r2SCAN+rVV10 gives the reaction MoCl4* + H2 → MoHCl3* + HCl on wurtzite CoO(0001) with 5.7 bridging OH per nm² (a model of cobalt's native oxide), carrying the product of MoCl5 → MoCl4* + Cl* (1.40 nm² cell) (remark: other bonds change too; the precursor's own reaction is doubtful) a d(Mo–H) of the new bond in the product of 1.69 angstrom.

r2SCAN+rVV10 predicts that the reaction MoOF3* + H2 → MoHOF2* + HF on amorphous Si3N4 surface with 4.3 NH2 and 4.3 NH groups per nm² after MoOF4 reacts with N-H* to form N-MoOF3* and release HF (1.16 nm² surface unit cell) (remark: its edge-sharing tetrahedra may be unusually reactive; one patch of a glass that a learned potential made; the slab has a lower form) has a d(Mo–H) of the new bond in the product of 1.72 angstrom.